crystal & symmetry & functional & volume per atom [Å^3/atom] \\
\hline
WMnBe intermetallic & #63 & r2SCAN & 11.8 \\
LiGaSi2N4 & #82 & HSE06 & 9.8 \\